First-principles data

[r2SCAN+rVV10] unsupported 8-cation-layer Hf0.5Zr0.5O2 (011) slab cleaved from the monoclinic P21/c phase, Hf and Zr in alternate planes, with 2 H2O taken up on each face per 38 Å² cell (remark: not checked against measurements; sensitive to the arrangement of H): spacing between cation layers 7 and 8 (counted from the face with the higher vacuum level) = 1.553 Å
[r2SCAN+rVV10] freestanding (011)-oriented HfO2 thin film 8 cation layers thick, cut from the ferroelectric orthorhombic Pca2_1 phase, polar axis c, with 1 × (NH2⁻ added on the positive face and H⁺ added on the negative face) per 37 Å² cell (remark: not checked against measurements): spacing between cation layers 7 and 8 (counted from the polarization's positive face) = 1.603 Å
[r2SCAN+rVV10] unsupported 8-cation-layer ZrO2 (-111) slab cleaved from the monoclinic P21/c phase, with 4 H2O taken up on each face per 44 Å² cell (remark: not checked against measurements; some molecules are loosely bound and turn easily; sensitive to the arrangement of H): spacing between cation layers 7 and 8 (counted from the face with the higher vacuum level) = 3.161 Å